Computed values

formula	case	functional	mean distance from C to 4 B neighbours (for the defect's C) [Å]
zinc blende BN	C_N-S_N associate, charge state 0, Cs symmetry	HSE06 at r2SCAN's lattice	1.554